- gas-phase reaction Ti(iPr)(OMe)3 → Ti(OMe)3 + iPr: ωB97M-V//PBE0-D3(BJ) reaction Gibbs free energy at 500 K and 1 bar 98 kJ mol⁻¹, reaction Gibbs free energy at 700 K and 1 bar 57 kJ mol⁻¹
- gas-phase reaction W(CO)5(NMe3) → W(CO)4(NMe3) + CO: ωB97M-V//PBE0-D3(BJ) (remark: this method missed its lab check) reaction Gibbs free energy at 500 K and 1 bar 81 kJ mol⁻¹, reaction Gibbs free energy at 700 K and 1 bar 48 kJ mol⁻¹
- gas-phase reaction WCl5(OMe2) → WCl5 + Me2O: ωB97M-V//PBE0-D3(BJ) (remark: this method missed its lab check; spin-orbit coupling is treated only roughly) reaction Gibbs free energy at 500 K and 1 bar -3 kJ mol⁻¹, reaction Gibbs free energy at 700 K and 1 bar -34 kJ mol⁻¹